Computed values

At the DFT-r2SCAN level, Al1 Ti3 V2 (space group Cmmm, No. 65) (remark: doubtful: the cell and its end members may not have kept one structure) shows an enthalpy of mixing ΔH_mix from the Cmmm end members V5Al and Ti5Al of 64.44 meV/atom.